First-principles data

* SnSi3O8 (P3, #143), biaxially strained by -1.5% in the (0001) plane: PET-OMAD-S (machine-learned potential) volume 17 Å³ per atom
* Al5Cu (P-3m1, #164), uniaxially strained by -4.5% along [0001]: EAM (force field) lowest optical phonon at the zone centre (negative if imaginary) 26.99 cm⁻¹
* VW3S8 (Imm2, #44): DFT-LDA volume 17 Å³ per atom
* Sn2Si2CGe3 (Amm2), +1% uniaxial strain along [010]: GGA-PBEsol lattice constant a 3.930 Å, lattice constant b 7.823 Å, lattice constant c 11.11 Å, density 5.090 g/cm³, mean distance to the nearest neighbour 2.261 Å, shortest distance from Sn to its first shell of neighbours 2.365 Å